Calculations on TiGe$_{2}$O$_{6}$ (C2) with PBE yield a volume of 16.1 Å³/atom.

With r²SCAN+D3(BJ), we obtain for Li$_{2}$VAlO$_{4}$ (Pmmn) (remark: doubtful: it includes the strain energy of another functional's geometry) a formation energy of -2.68 eV/atom.

With r²SCAN+D3(BJ), we obtain for a neutral Se vacancy (site 2 of 2) in Nb2S3Se (P3m1) (36-atom cell) (remark: doubtful) a density of states within about 0.4 eV of the Fermi level of 0.608 states/eV per atom.

With LDA, we obtain for a neutral $\mathrm{O_{i}}$ center in InAlN$_{2}$ (I-42d) (32-site supercell, all Δμ = 0 relative to the elemental phases) a formation energy of 0.50 eV.

With HSE06+D3(BJ)-ATM, we obtain for YAlO3 (Pnma) a calculated widest gap near the Fermi level of 7.359 eV and a calculated gap between filled and empty levels of 7.359 eV.

With LDA, we obtain for a sheet of ZrTiSeS5 (Pm) (1 layer) (remark: doubtful) an ionization energy of 5.94 eV.

With PBEsol, we obtain for a freestanding sheet of antimony selenide a formation energy of -0.20 eV/atom.

Calculations on a $\mathrm{P_{Se}}$ center in AgCrSSe (R3m) (1 out of 7) with PBE yield a substitution energy of 0.71 eV.

With PBE, we obtain for MgZn$_{2}$O$_{3}$ (Cm) a lattice constant a of 11.93 Å, a lattice constant b of 3.294 Å, a lattice constant c of 7.736 Å, a density of 4.577 g/cm³, a mean distance to the nearest neighbour of 1.992 Å and a β of the conventional cell of 104.2 °.

With SCAN, we obtain for a freestanding sheet of WMoS$_{2}$Se$_{2}$ (Cm) (1 monolayer) (remark: doubtful) a hole mass (harmonic mean over directions) of 0.509 m_e.

Calculations on NbW$_{2}$CN$_{2}$ (P-6m2) (at a (0001) biaxial strain of -2.4%, indices referred to the ordered structure's axes) with LDA yield a density of states within about 0.4 eV of the Fermi level of 0.268 states/eV per atom.

With WC, we obtain for TaNbS$_{8}$ (P422) (remark: doubtful) a density of states within about 0.4 eV of the Fermi level of 0.238 states/eV per atom.

With PBE+D3(BJ), we obtain for In$_{3}$GaSe$_{4}$ (P3m1) a lattice constant a of 3.968 Å and a lattice constant c of 16.46 Å.

With LDA, we obtain for a neutral $\mathrm{Va_{Sc}}$ center in rocksalt scandium nitride (32 atoms/cell) (remark: doubtful: the moment doesn't fit the electron count, so bands are partly filled on this k-mesh) a net spin moment of the cell of 0.819 μB and a largest spin moment on one atom of 0.084 μB.

Calculations on BaCu2S2 (I4/mmm) with r2SCAN yield a calculated widest gap near the Fermi level of 0.749 eV and a calculated gap between filled and empty levels of 0.749 eV. In the lab, BaCu2S2 (phase not stated) shows a band gap of 2.3 eV.

With LDA, we obtain for a FeCoNi(010) slab (Imm2) (7.0 Å slab) a work function of 5.09 eV.

Calculations on Ba$_{2}$Mn$_{2}$OSe$_{2}$F$_{2}$ (I4/mmm) with CHGNet 0.3.0 (machine-learned potential) yield a volume of 20.8 Å³/atom.

With r²SCAN+rVV10, we obtain for a freestanding sheet of WSeTe (P6$_{3}$mc) (2 ML) a calculated smallest direct gap of 0.990 eV.

With PBE, we obtain for Ti$_{2}$CrMo$_{3}$N$_{6}$ (P-31m) (remark: doubtful) an energy of mixing from CrMoN2 and TiMoN2 in the P-3m1 structure of -28.16 meV/atom.

Calculations on SnSiGeO6 (P1) with B3LYP (remark: doubtful: it includes the strain energy of another functional's geometry) yield an energy of mixing from SnSi2O6 and SnGe2O6 in the C2 structure of 4.603 meV/atom.

Calculations on Mn$_{2}$GaAl (Pmmm) with PBE yield a lowest optical phonon at the zone centre (negative if imaginary) of 146.3 cm⁻¹.

With LDA, we obtain for GeBiSbTe4 (P21/m, #11) a mean electron effective mass of 0.11 m_e.

With PBEsol, we obtain for a titanium carbide(10-10) slab (P6$_{3}$/mmc) (9.3 Å slab) a mean distance to the nearest neighbour of 2.036 Å, a distance between the film's outermost nuclei of 7.140 Å and a shortest distance between two atoms of 2.019 Å.

Calculations on a Si$_{2}$CGe(11-20) slab (P3m1) (7.0 Å slab) with RPBE yield an ionization energy of 4.46 eV.